DFT results

hexagonal TaGe (P-6m2, #187)
functional: DFT-PBEsol
energy of formation: -0.20 eV/atom

HgAlSeBr (Cm)
functional: DFT-PBEsol
energy of formation: -0.68 eV/atom

tetragonal ZrNbGe<sub>2</sub>Sb<sub>2</sub> (P4mm, #99)
functional: DFT (r2SCAN)
energy of formation: -0.51 eV/atom

orthorhombic zirconium monogermanide (ZrGe) (Cmcm, #63)
functional: DFT-PBEsol
energy of formation: -0.90 eV/atom

FeCoSnSi3 (C2)
functional: r2SCAN-L
remark: doubtful: it includes the strain energy of another functional's geometry
energy of formation: 0.08 eV/atom

orthorhombic BaCdAu<sub>2</sub>Zn (F222, #22)
functional: hybrid DFT (HSE06)
energy of formation: -0.48 eV/atom

tetragonal HfSH<sub>2</sub> (I4mm, #107)
functional: DFT (r2SCAN)
energy of formation: -0.90 eV/atom

AlB2-type zirconium diboride (P6/mmm, #191)
functional: hybrid DFT (HSE06)
remark: doubtful: it includes the strain energy of another functional's geometry
energy of formation: -1.11 eV/atom
experiment: formation enthalpy = -78 kcal/mol (single crystal, 298.15 K)